Calculated properties

| Formula | Space group | Case | Theory | Remark | Result |
|---|---|---|---|---|---|
| near-interface V_Ge in a SiO2/Si0.75Ge0.25(110) stack (Si0.75Ge0.25 strained to the Si lattice) | - | in the Si0.75Ge0.25, 4.8 Å away from interface 1, site bonded to 1 germanium and 3 silicon atoms | hybrid DFT (HSE06) | one site in one model; the carrier is trapped on other atoms nearby; this method missed its lab check | E_t − E_v (-1/-2), Si0.75Ge0.25 0.59 eV; E_CBM(Si0.75Ge0.25) − ε(-1/-2) 0.31 eV; (-1/-2) charge transition level above the VBM of amorphous SiO2 4.41 eV; (-1/-2) charge transition level below the CBM of amorphous SiO2 3.06 eV |
| amorphous mixed oxide of indium, gallium and zinc in the atomic proportions 2:1:1 | - | In atom (bonded to 5 O; 2.27 Å from the defect) at an O vacancy (charge +2; the missing O was bonded to 3 In and 1 Ga; nearest metals In at 2.2 Å, In at 2.3 Å, Ga at 2.4 Å, In at 2.5 Å and In at 3.3 Å) | DFT (r2SCAN) | not checked against measurements; a learned potential made the glass; without the cell's charged background, about 0.2 eV higher per unit of positive charge; with the core hole its sign may differ | initial-state ΔBE(In 1s) vs. the In mean in the defect-free film 0.46 eV; initial-state ΔBE(In 1s) vs. the same atom without the defect 0.42 eV |
| MgZn7Se8 | F-43m | interstitial Si, an ordered alloy | hybrid DFT (HSE06) | the guest may have taken a host atom's site | nearest-neighbour Si–Se distance, charge state +4 2.28 angstrom |
| 4H-SiC | - | substitutional Cl impurity at the C site (ClC), 4H, hex. C site, net charge -1, 1E+20 defects/cc, excl. free-carrier scattering, orientation avg. | PBEsol (partly with r2SCAN force constants) + T-matrix and Boltzmann transport | the same calculation in r2SCAN missed its lab check on dopants that give free carriers; the defect's scattering is probably a little low; from a small supercell, whose images affect the defect strongly | phonon thermal conductivity at 300 K with defect-induced force-constant changes but no mass difference 207 W/(m K) |
| monoclinic HfO2 | - | defect pair of a substitutional Ti impurity at the Hf site and a vacancy on the O sublattice (TiHf–VO), O sublattice position coordinated by 3 Hf atoms, mean separation 2.08 Å, total spin magnetization 2 μB (charge state 0), 1 μB (charge state -1), metastable state of the -1 defect | DFT (r2SCAN) | the spin is unsure; such values missed their lab check | ΔE_rel at q = 0, initial geometry q = -1 0.94 eV; Huang–Rhys factor in charge state 0, starting from the geometry of charge state -1 31; effective phonon energy at charge 0, 0/-1 configuration coordinate 24 meV; ΔE_rel at q = -1, initial geometry q = 0 0.81 eV; Huang–Rhys factor in charge state -1, starting from the geometry of charge state 0 27; effective phonon energy at charge -1, 0/-1 configuration coordinate 22 meV |
| α-cristobalite SiO2(101) with 4.9 single silanols per nm² | - | band of the O-H stretch of weakly hydrogen-bonded OH bonded to Si (the higher in wavenumber of 2 such; one mode per cell) at the reacting site before the step O-Hf(C5H5)2Cl* + H2O → O-Hf(C5H5)2(OH)* + HCl (earlier: HfCp2Cl2 binds at O-H and loses Cl as HCl), 1.6 nm² cell | DFT (PBEsol) | not checked against measurements; rough, from few k-points | absolute IR intensity A per cell (E ∥ surface, both directions summed) 320 km/mol |
| gaseous S(OH) | - | name: hydroxosulfur | G0W0@ωB97X-D3(BJ)//ωB97X-D3(BJ) | not checked against measurements | ionization energy of occupied level 7, counted from the highest, degenerate levels grouped 17.5 eV; ionization energy of occupied level 8, counted from the highest, degenerate levels grouped 18.0 eV; ionization energy of occupied level 9, counted from the highest, degenerate levels grouped 22.1 eV; ionization energy of occupied level 10, counted from the highest, degenerate levels grouped 22.9 eV; ionization energy of occupied level 11, counted from the highest, degenerate levels grouped 33.4 eV |
| Mg-substituted polar orthorhombic HfO2 with Mg on 3.12% of cation sites, having compensating vacancies on 1.56% and uncompensated vacancies on 1.56% of its O sites | - | zero stress, single Hf31MgO62 SQS, lowest-energy unconstrained switching path found, 32 f.u. reversed | DFT (r2SCAN) | not checked against measurements; may be too high; a path that begins at a vacancy wasn't tried | polarization switching barrier 59.8 meV per formula unit |
| Hf0.75Zr0.25O2 (polar orthorhombic Pca2₁) doped with Ba on 3.12% of the cation sublattice and charge-balanced by vacancies on 1.56% of O sites | - | no applied stress, one quasirandom Hf23Zr8BaO63 supercell, single-domain homogeneous reversal by way of the T phase (P4_2/nmc) | HSE06 on r2SCAN+rVV10 geometries | - | calculated bandgap energy (at the transition state) 5.38 eV |
| hydroxylated rutile SnO2(110), with 4.7 terminal OH and 4.7 bridging OH per nm² | - | reaction O-SnBr3* + H2O → O-SnBr2(OH)* + HBr (co-reactant's ligand exchange; following O-H* + SnBr4 → O-SnBr3* + HBr; the grafted Sn is bonded to one O and one OH of the surface), 1.29 nm² cell | transition-state theory on ωB97M-V//r2SCAN+rVV10 | r2SCAN+rVV10 missed its lab check on barriers; sensitive to the slab's thickness; the products lie above the transition state | log10 of the rate constant in s⁻¹ from the adsorbed state at 300 °C 4.9; log10 of the rate constant in s⁻¹ from the adsorbed state at 400 °C 6.0 |
| hydroxylated monoclinic ZrO2(-111), with 2.3 terminal OH, 2.3 bridging OH and 2.3 H2O per nm² | - | etch step *Zr + *OH + HF(g) + H2O(g) → *Zr-F + H2O(g) + H2O(g) (HF turning OH into H2O, with H2O as the proton's relay), 1.33 nm² cell | rev-vdW-DF2//r2SCAN+rVV10 | not checked against measurements; a better way to the gas may need less; no saddle was found; the barrier from the intact adsorbed state is unknown | overall reaction barrier, taken as the greatest climb from any state to a later one on the energy profile including desorption 1.69 eV |
| an N dangling bond (backed by two Si and one Ga) near the interface of Si3N4 on the polar faces of Al0.25Ga0.75N | - | 1.4 Å into the amorphous Si3N4 from interface 1, the metal face, (0001), of Al0.25Ga0.75N against Si3N4, total charge 0, reaction: N-H + H′2 → N-H′ + HH′ | r2SCAN+rVV10 | one path at one site in one model; not checked against measurements | initial-state energy relative to the isolated neutral passivated site and gas-phase H2 0.34 eV; energy of the final state with respect to the neutral passivated site alone and a free H2 molecule 0.34 eV |
| reaction MoO2(acac)2* → MoO2(CH3C(O)CC(CH3)O)(acac)* + H* on Mo(110) precovered with 3.4 C2H5 per nm² | - | 1.75 nm² cell, acac: acetylacetonate | harmonic transition-state theory on r2SCAN+rVV10//rev-vdW-DF2 | the same calculation in rev-vdW-DF2 missed its lab check on clean surfaces' barriers; may be too fast, as any rise to the separated fragments isn't counted | log10 k_fwd (s⁻¹) at 200 °C 6.3; log10 k_fwd (s⁻¹) at 300 °C 7.6; log10 k_fwd (s⁻¹) at 400 °C 8.4; log10 γ (reaction probability per gas-phase collision with the surface, no blocking by the layer, 300 °C) 0.0 |
| gas-phase dissociative ionization e⁻ + Ag(MeCp) → Ag⁺ + MeCp + 2 e⁻ | - | - | CCSD(T)//ωB97X-D3(BJ) | not checked against measurements | reaction threshold energy from thermochemistry at 0 K 9.06 eV |
| Cl occupying the oxygen site in amorphous 1:4:1 In-Ga-Zn oxide | - | - | DD-PBE0 | a learned potential made the glass; not checked against measurements; a lower hop is often missed; one hop doesn't show how mobile it is | σ over sites of the minimum single-hop migration barrier, Cl at q = +1 0.37 eV |
| (0001)-oriented AlN with three-quarters of a monolayer of fluorine atoms, referenced to the topmost aluminum layer | - | F atom (bonded to W, and to Al of the surface; one of 2 alike) of intact adsorbed WF6, adsorbed at an areal density of 1.00/nm² | r2SCAN ΔSCF on r2SCAN+rVV10 geometries | its lab check passed, but had no case like this; the slab has an unscreened polarization field; the slab's own field lowers the top's lines by roughly 0.55 eV against the substrate's; a bond of the surface opens | E_B(F 1s) (adsorbate-free surface E_vac = 0, calibrated to one experimental line) 693.36 eV |
| the reaction Al(C2H5)(Cp)* → Al(Cp)* + C2H5* on Al-terminated D023-ZrAl3(110) | - | - | optB88-vdW//rev-vdW-DF2 | the same calculation in rev-vdW-DF2 missed its lab check; no saddle, as the path falls straight to the products; the top lies below the separated reactants or products | energy of the highest point on the proposed path relative to the adsorbed reactant -0.02 eV |
| gaseous SiPhF2 | - | name: difluoro(phenyl)silicon | G0W0@ωB97X-D3(BJ)//ωB97X-D3(BJ) | not checked against measurements | ionization energy of occupied level 7, counted from the highest, degenerate levels grouped 13.1 eV; ionization energy of occupied level 8, counted from the highest, degenerate levels grouped 14.3 eV; ionization energy of occupied level 9, counted from the highest, degenerate levels grouped 15.1 eV; ionization energy of occupied level 10, counted from the highest, degenerate levels grouped 15.2 eV; ionization energy of occupied level 11, counted from the highest, degenerate levels grouped 15.2 eV; ionization energy of occupied level 12, counted from the highest, degenerate levels grouped 15.5 eV |
| amorphous In-Ga oxide (In:Ga = 1:5) | - | O atom (neighbours Ga at 1.80 Å (which has 4 O), Ga at 1.80 Å (4 O); 2.68 Å from the defect) at an O vacancy with one H 3.2 Å away (charge -1; as H on metal; the missing O was bonded to 3 Ga; the metals nearest to the vacant site are Ga at 1.6 Å, In at 1.8 Å, Ga at 2.1 Å, Ga at 3.1 Å and Ga at 3.4 Å) | LAK on r2SCAN geometries | such values missed their lab check; a learned potential made the glass; metals trap two of the electrons, and in HSE06 such forms are almost never as stable as charge +1 | ¹⁷O QCC (C_Q) 5.05 MHz; η_Q 0.88 |
| In2O3 (amorphous) | - | O atom (bonded to 3 In; 2.93 Å from the defect) at an O vacancy with one H 2.1 Å away (charge -1; as H on metal; the missing O was bonded to 3 In; the metals nearest to the vacant site are In at 1.6 Å, In at 1.8 Å, In at 2.1 Å, In at 3.6 Å and In at 3.8 Å) | LAK on r2SCAN geometries | such values missed their lab check; a learned potential made the glass; it may ionize in a larger cell; metals trap two of the electrons, and in HSE06 such forms are almost never as stable as charge +1 | ¹⁷O QCC (C_Q) 4.18 MHz |
| MoBr2(ads) → MoBr(ads) + Br(ads) on MoSi2(112) (tetragonal, Si termination, O precoverage 12.1 nm⁻²) | - | supercell area of 1.24 nm² | r2SCAN+rVV10//rev-vdW-DF2 | the same calculation in rev-vdW-DF2 missed its lab check on clean surfaces' barriers; the surface itself rearranges; the layer rearranges into a higher form than its reference, and a lower one may exist; the layer has a lower arrangement that the search missed; the saddle has no imaginary mode on a rigid slab; may include a further rebuilding of the surface | activation barrier for the back reaction starting from separately adsorbed products 1.57 eV |
| single-atom H on monolayer h-BN | - | - | transition-state theory on PBEsol | the same calculation in r2SCAN+rVV10 missed its lab check on barriers; the prefactor is assumed, and may be tenfold off; only a scale, as the barrier is under 3 kT | single-path hopping rate in the most favorable direction at 250 °C 5.7e+11 s⁻¹; single-path hopping rate in the most favorable direction at 400 °C 1.4e+12 s⁻¹ |
| IrO2 | P42/mnm | S trapped at a vacancy of O, S next to 3 Ir and 1 O | PBEsol on rescaled r2SCAN geometries | not checked against measurements | binding energy E_b between the vacancy and the S interstitial (zero-point vibrations omitted, positive if binding is favourable) 5.12 eV; S–vacancy binding energy (relative to interstitial S, positive for attraction, with r2SCAN ZPE correction) 5.14 eV |
| a shorted capacitor of polar (Pca21) Hf0.5Zr0.5O2 (001) between RuAl(110) electrodes | - | 8 cation planes thick, ordered alloy, CsCl-type RuAl strained to fit the film, abrupt single-domain model, polarization counted from cubic fluorite, with 1/2 H added for each outermost cation at its top interface | LDA on r2SCAN+rVV10 geometries | not checked against measurements; such voltages were far off in lab checks, mostly with the wrong sign | built-in potential at zero displacement field (top minus bottom electron barrier) 0.04 V |
| the transition state in the aqueous cleavage of the In-O bond of InCl2(H2O)-OIn(OH)2(H2O) (a cluster model of In2O3) by OH⁻ | - | 3 further explicit waters, etchant at 1 mol/L, hydrolysis; at this point: In-O breaks | B3LYP-D4/C-PCM | - | r(In–O_leaving) 3.058 angstrom; imaginary frequency magnitude 85 cm^-1 |
| beta-Ga2O3 | C2/m, monoclinic | defect pair of a substitutional Ca impurity at the Ga site and a vacancy on the O sublattice (CaGa–VO), mean bond lengths 1.91 Å to the 3 Ga neighbours of the O site and 2.00 Å to the 6 O neighbours of the Ga site, net magnetization 1 μB at charge 0 and 0 μB at charge -1, metastable configuration of charge -1 | hybrid DFT (HSE06) | one charge is never the lowest (negative U); such values missed their lab check | ΔE_rel at q = 0, initial geometry q = -1 1.43 eV; Huang–Rhys factor in charge state 0, starting from the geometry of charge state -1 55; effective phonon energy at charge 0, 0/-1 configuration coordinate 22 meV; ΔE_rel at q = -1, initial geometry q = 0 1.18 eV; Huang–Rhys factor in charge state -1, starting from the geometry of charge state 0 44; effective phonon energy at charge -1, 0/-1 configuration coordinate 22 meV |
| amorphous phase of Na2Si2O5 | - | reaction Si-O + HF → Si-F + H-O of one molecule with one Si-O bond, attack on Si bonded to 4 O, cleaving one typical 1.67 Å bond to O that bridges 2 Si at 128° | r2SCAN on r2SCAN+rVV10 geometries | not checked against measurements; a learned potential made the glass; other bonds change too; the search is unsure in glasses with a metal | initial-state energy (molecule next to the bond) referenced to the free gas and the bare glass -0.94 eV |
| the gas-phase ion-pair formation e⁻ + PdMe2(PMe3) → PdMe2⁻ + PMe3⁺ + e⁻ | - | - | B2GP-PLYP-D3(BJ)//ωB97X-D3(BJ) | not checked against measurements | reaction threshold energy from thermochemistry at 0 K 8.57 eV |
| 4H-SiC (P63mc) with S on 1.56% of the C sites (7.6×10²⁰ cm⁻³) | - | periodic array of neutral dopants, site beside 4 Si (hexagonal), at the undoped r2SCAN lattice, site symmetry m, no spin-orbit coupling | HSE06 on r2SCAN geometries | not checked against measurements; another form is close in energy, and other methods may prefer it; other states lie between the host-like edges | calculated energy gap change due to doping, between the band edges of host character -0.015 eV; calculated gap between occupied and unoccupied bands of the doped supercell at the sampled k-points 0.657 eV |
| O-vacancy defect near the interface of an amorphous La2O3 film on amorphous SiO2 | - | 1.2 Å into the amorphous SiO2 from interface 1, total charge 0, reaction: Si-Si + H2 → Si-H + H-Si | hybrid DFT (HSE06) | one path at one site in one model; may include a change elsewhere in the stack; not checked against measurements | activation energy of the forward reaction 2.20 eV; reverse activation energy 2.67 eV; ΔE = E_final − E_initial -0.47 eV |
| Sn at the coincidence interface of Ru(0001) with Ti-terminated TiN(111) | - | one solute atom per 1.01 nm², matched at 16:13 surface cells, rotated by 13.9°, TiN strained by 0.3% and 0.3% | DFT (PBEsol) | the same calculation in r2SCAN missed its lab check; an idealized interface, with no sites tried inside the TiN; the conductor would break within itself first | change in ideal work of separation per segregant atom, Rice-Wang thermodynamic model, segregant on the TiN fracture surface (negative if embrittling) -0.86 eV |
| Sb on an interfacial Si site (coincidence interface, Si-terminated CoSi2(111) / Ta-terminated WC-type TaN(0001)) | - | interfacial solute density of one atom per 0.86 nm², 7:12 surface cells in coincidence at 10.9°, TaN side strained by -2.2% and -2.2% | DFT (r2SCAN) | not checked against measurements; an idealized interface, with no sites tried inside the TaN | E_seg at the most stable segregation site, relative to a substitutional site in bulk CoSi2 (negative if bound) -0.17 eV |